{"compound": "Cu3KSe5Tm2", "space_group": "Cmcm, orthorhombic", "method": "r2SCAN shifted to the HSE06 gap", "remark": "4f levels left out", "theoretical offset of the absorption onset above the band gap [eV]": 0.45, "energy at which direct absorption first reaches 10 per micrometre [eV]": 2.86, "α at 589 nm (direct transitions only) [per μm]": 0.00, "ideal solar cell efficiency for a 0.5 μm thick absorber with direct absorption only [%]": 11.6}
{"compound": "Na4PoS", "space_group": "I41/amd", "method": "r2SCAN shifted to the HSE06 gap + spin-orbit coupling", "theoretical offset of the absorption onset above the band gap [eV]": 0.09, "energy at which direct absorption first reaches 10 per micrometre [eV]": 3.30, "α at 589 nm (direct transitions only) [per μm]": 1.9, "ideal solar cell efficiency for a 0.5 μm thick absorber with direct absorption only [%]": 21.9}
{"compound": "GeTe4Tl2U", "space_group": "P2/m, monoclinic", "method": "r2SCAN+rVV10 shifted to the HSE06 gap", "theoretical offset of the absorption onset above the band gap [eV]": 0.59, "energy at which direct absorption first reaches 10 per micrometre [eV]": 2.00, "α at 589 nm (direct transitions only) [per μm]": 22, "ideal solar cell efficiency for a 0.5 μm thick absorber with direct absorption only [%]": 17.0}
{"compound": "S8V5", "space_group": "C2/m, monoclinic", "method": "r2SCAN shifted to the HSE06 gap", "theoretical offset of the absorption onset above the band gap [eV]": 0.07, "energy at which direct absorption first reaches 10 per micrometre [eV]": 1.23, "α at 589 nm (direct transitions only) [per μm]": 42, "ideal solar cell efficiency for a 0.5 μm thick absorber with direct absorption only [%]": 30.5}
{"compound": "NbHSe2", "space_group": "R3m", "method": "r2SCAN+rVV10 shifted to the HSE06 gap", "theoretical offset of the absorption onset above the band gap [eV]": 0.64, "energy at which direct absorption first reaches 10 per micrometre [eV]": 2.81, "α at 589 nm (direct transitions only) [per μm]": 0.00, "ideal solar cell efficiency for a 0.5 μm thick absorber with direct absorption only [%]": 7.9}
{"compound": "Na2AmAtO6", "space_group": "R-3", "method": "r2SCAN shifted to the HSE06 gap", "theoretical offset of the absorption onset above the band gap [eV]": 0.33, "energy at which direct absorption first reaches 10 per micrometre [eV]": 1.93, "α at 589 nm (direct transitions only) [per μm]": 40, "ideal solar cell efficiency for a 0.5 μm thick absorber with direct absorption only [%]": 21.7}
{"compound": "AsBa2PSn", "space_group": "P2_1/m, monoclinic", "method": "r2SCAN+rVV10 shifted to the HSE06 gap", "theoretical offset of the absorption onset above the band gap [eV]": 0.20, "energy at which direct absorption first reaches 10 per micrometre [eV]": 1.88, "α at 589 nm (direct transitions only) [per μm]": 22, "ideal solar cell efficiency for a 0.5 μm thick absorber with direct absorption only [%]": 10.6}
{"compound": "In5S12Tb3", "space_group": "P2_1/m, monoclinic", "method": "r2SCAN shifted to the HSE06 gap", "remark": "4f levels left out", "theoretical offset of the absorption onset above the band gap [eV]": 0.11, "energy at which direct absorption first reaches 10 per micrometre [eV]": 3.17, "α at 589 nm (direct transitions only) [per μm]": 0.00, "ideal solar cell efficiency for a 0.5 μm thick absorber with direct absorption only [%]": 11.3}
{"compound": "F5NaW", "space_group": "C2/c, monoclinic", "method": "r2SCAN+U shifted to the HSE06 gap", "theoretical offset of the absorption onset above the band gap [eV]": 1.04, "energy at which direct absorption first reaches 10 per micrometre [eV]": 4.29, "α at 589 nm (direct transitions only) [per μm]": 0.00, "ideal solar cell efficiency for a 0.5 μm thick absorber with direct absorption only [%]": 0.5}
{"compound": "PdSe2Cl2", "space_group": "C2/m", "method": "r2SCAN+rVV10 shifted to the HSE06 gap", "theoretical offset of the absorption onset above the band gap [eV]": 0.10, "energy at which direct absorption first reaches 10 per micrometre [eV]": 1.03, "α at 589 nm (direct transitions only) [per μm]": 49, "ideal solar cell efficiency for a 0.5 μm thick absorber with direct absorption only [%]": 17.0}
{"compound": "Cl6Cs2RbZr", "space_group": "R-3m, rhombohedral", "method": "r2SCAN+rVV10 shifted to the HSE06 gap", "theoretical offset of the absorption onset above the band gap [eV]": 0.17, "energy at which direct absorption first reaches 10 per micrometre [eV]": 1.66, "α at 589 nm (direct transitions only) [per μm]": 0.00, "ideal solar cell efficiency for a 0.5 μm thick absorber with direct absorption only [%]": 6.2}
{"compound": "GeIrSe", "space_group": "P2_1/c, monoclinic", "method": "r2SCAN shifted to the HSE06 gap", "theoretical offset of the absorption onset above the band gap [eV]": 0.21, "energy at which direct absorption first reaches 10 per micrometre [eV]": 1.86, "α at 589 nm (direct transitions only) [per μm]": 14, "ideal solar cell efficiency for a 0.5 μm thick absorber with direct absorption only [%]": 24.8}
{"compound": "C14H10BrN3", "space_group": "Cc, monoclinic", "method": "r2SCAN+rVV10 shifted to the HSE06 gap", "theoretical offset of the absorption onset above the band gap [eV]": 0.01, "energy at which direct absorption first reaches 10 per micrometre [eV]": 2.57, "α at 589 nm (direct transitions only) [per μm]": 0.00, "ideal solar cell efficiency for a 0.5 μm thick absorber with direct absorption only [%]": 9.8}
{"compound": "Li2YPuTe4", "space_group": "P2/m", "method": "r2SCAN+rVV10 shifted to the HSE06 gap", "theoretical offset of the absorption onset above the band gap [eV]": 0.13, "energy at which direct absorption first reaches 10 per micrometre [eV]": 2.38, "α at 589 nm (direct transitions only) [per μm]": 3.2, "ideal solar cell efficiency for a 0.5 μm thick absorber with direct absorption only [%]": 26.5}
{"compound": "LaNa2ScTe4", "space_group": "P2/m, monoclinic", "method": "r2SCAN+rVV10 shifted to the HSE06 gap", "theoretical offset of the absorption onset above the band gap [eV]": 0.66, "energy at which direct absorption first reaches 10 per micrometre [eV]": 2.50, "α at 589 nm (direct transitions only) [per μm]": 0.35, "ideal solar cell efficiency for a 0.5 μm thick absorber with direct absorption only [%]": 13.5}
{"compound": "Ag2Cl6RbTl", "space_group": "R3, rhombohedral", "method": "r2SCAN+rVV10 shifted to the HSE06 gap", "theoretical offset of the absorption onset above the band gap [eV]": 0.21, "energy at which direct absorption first reaches 10 per micrometre [eV]": 2.50, "α at 589 nm (direct transitions only) [per μm]": 1.4, "ideal solar cell efficiency for a 0.5 μm thick absorber with direct absorption only [%]": 20.6}
{"compound": "Br4Cl2Fr2Po", "space_group": "I4/mmm, tetragonal", "method": "r2SCAN shifted to the HSE06 gap + spin-orbit coupling", "theoretical offset of the absorption onset above the band gap [eV]": 0.22, "energy at which direct absorption first reaches 10 per micrometre [eV]": 2.80, "α at 589 nm (direct transitions only) [per μm]": 0.00, "ideal solar cell efficiency for a 0.5 μm thick absorber with direct absorption only [%]": 8.2}
{"compound": "S3TaTl", "space_group": "Pnma, orthorhombic", "method": "r2SCAN shifted to the HSE06 gap", "theoretical offset of the absorption onset above the band gap [eV]": 0.21, "energy at which direct absorption first reaches 10 per micrometre [eV]": 1.79, "α at 589 nm (direct transitions only) [per μm]": 21, "ideal solar cell efficiency for a 0.5 μm thick absorber with direct absorption only [%]": 26.5}
{"compound": "Bi2Cl7Rb", "space_group": "Cmmm, orthorhombic", "method": "r2SCAN shifted to the HSE06 gap + spin-orbit coupling", "theoretical offset of the absorption onset above the band gap [eV]": 0.09, "energy at which direct absorption first reaches 10 per micrometre [eV]": 2.36, "α at 589 nm (direct transitions only) [per μm]": 0.00, "ideal solar cell efficiency for a 0.5 μm thick absorber with direct absorption only [%]": 18.3}
{"compound": "WMo2Te4Se2", "space_group": "P-6m2", "method": "r2SCAN+rVV10 shifted to the HSE06 gap", "theoretical offset of the absorption onset above the band gap [eV]": 0.59, "energy at which direct absorption first reaches 10 per micrometre [eV]": 1.73, "α at 589 nm (direct transitions only) [per μm]": 32, "ideal solar cell efficiency for a 0.5 μm thick absorber with direct absorption only [%]": 16.9}
{"compound": "NbNi2ScSn2", "space_group": "R3m, rhombohedral", "method": "r2SCAN shifted to the HSE06 gap", "theoretical offset of the absorption onset above the band gap [eV]": 0.71, "energy at which direct absorption first reaches 10 per micrometre [eV]": 1.46, "α at 589 nm (direct transitions only) [per μm]": 39, "ideal solar cell efficiency for a 0.5 μm thick absorber with direct absorption only [%]": 11.3}
{"compound": "Rb4ThO4", "space_group": "C2/m", "method": "r2SCAN shifted to the HSE06 gap", "theoretical offset of the absorption onset above the band gap [eV]": 0.38, "energy at which direct absorption first reaches 10 per micrometre [eV]": 3.50, "α at 589 nm (direct transitions only) [per μm]": 0.00, "ideal solar cell efficiency for a 0.5 μm thick absorber with direct absorption only [%]": 7.9}
{"compound": "I6Li2Te", "space_group": "R-3, rhombohedral", "method": "r2SCAN+rVV10 shifted to the HSE06 gap", "theoretical offset of the absorption onset above the band gap [eV]": 0.02, "energy at which direct absorption first reaches 10 per micrometre [eV]": 2.62, "α at 589 nm (direct transitions only) [per μm]": 0.00, "ideal solar cell efficiency for a 0.5 μm thick absorber with direct absorption only [%]": 10.7}
{"compound": "Ag2Rb2S4Th", "space_group": "C2/m, monoclinic", "method": "r2SCAN+rVV10 shifted to the HSE06 gap", "theoretical offset of the absorption onset above the band gap [eV]": 0.52, "energy at which direct absorption first reaches 10 per micrometre [eV]": 3.52, "α at 589 nm (direct transitions only) [per μm]": 0.00, "ideal solar cell efficiency for a 0.5 μm thick absorber with direct absorption only [%]": 6.0}
{"compound": "Ba2In5P5", "space_group": "Pnma, orthorhombic", "method": "r2SCAN+rVV10 shifted to the HSE06 gap", "theoretical offset of the absorption onset above the band gap [eV]": 0.36, "energy at which direct absorption first reaches 10 per micrometre [eV]": 2.10, "α at 589 nm (direct transitions only) [per μm]": 10, "ideal solar cell efficiency for a 0.5 μm thick absorber with direct absorption only [%]": 20.8}
{"compound": "Ca2AlRuO6", "space_group": "P4/mmm", "method": "r2SCAN shifted to the HSE06 gap", "theoretical offset of the absorption onset above the band gap [eV]": 0.17, "energy at which direct absorption first reaches 10 per micrometre [eV]": 2.50, "α at 589 nm (direct transitions only) [per μm]": 0.00, "ideal solar cell efficiency for a 0.5 μm thick absorber with direct absorption only [%]": 12.8}
{"compound": "MnP2S6", "space_group": "R3, rhombohedral", "method": "r2SCAN+rVV10 shifted to the HSE06 gap", "theoretical offset of the absorption onset above the band gap [eV]": 0.19, "energy at which direct absorption first reaches 10 per micrometre [eV]": 1.48, "α at 589 nm (direct transitions only) [per μm]": 27, "ideal solar cell efficiency for a 0.5 μm thick absorber with direct absorption only [%]": 26.4}
{"compound": "PoS2Y2", "space_group": "P-3m1, trigonal", "method": "r2SCAN shifted to the HSE06 gap + spin-orbit coupling", "theoretical offset of the absorption onset above the band gap [eV]": 0.66, "energy at which direct absorption first reaches 10 per micrometre [eV]": 2.62, "α at 589 nm (direct transitions only) [per μm]": 0.00, "ideal solar cell efficiency for a 0.5 μm thick absorber with direct absorption only [%]": 11.7}
{"compound": "FrKNaSb", "space_group": "P-3m1, trigonal", "method": "r2SCAN+rVV10 shifted to the HSE06 gap", "theoretical offset of the absorption onset above the band gap [eV]": 0.19, "energy at which direct absorption first reaches 10 per micrometre [eV]": 1.85, "α at 589 nm (direct transitions only) [per μm]": 32, "ideal solar cell efficiency for a 0.5 μm thick absorber with direct absorption only [%]": 23.1}
{"compound": "Bi3MnO7", "space_group": "Pm, monoclinic", "method": "r2SCAN+U shifted to the HSE06 gap", "theoretical offset of the absorption onset above the band gap [eV]": 0.09, "energy at which direct absorption first reaches 10 per micrometre [eV]": 1.89, "α at 589 nm (direct transitions only) [per μm]": 7.4, "ideal solar cell efficiency for a 0.5 μm thick absorber with direct absorption only [%]": 30.7}
{"compound": "HgMg2Se4Zn", "space_group": "I-42m, tetragonal", "method": "r2SCAN+rVV10 shifted to the HSE06 gap", "theoretical offset of the absorption onset above the band gap [eV]": 0.03, "energy at which direct absorption first reaches 10 per micrometre [eV]": 3.26, "α at 589 nm (direct transitions only) [per μm]": 0.00, "ideal solar cell efficiency for a 0.5 μm thick absorber with direct absorption only [%]": 18.8}
{"compound": "Cl8IrLi2Na", "space_group": "P-1, triclinic", "method": "r2SCAN+rVV10 shifted to the HSE06 gap", "theoretical offset of the absorption onset above the band gap [eV]": 0.00, "energy at which direct absorption first reaches 10 per micrometre [eV]": 0.63, "α at 589 nm (direct transitions only) [per μm]": 11, "ideal solar cell efficiency for a 0.5 μm thick absorber with direct absorption only [%]": 19.3}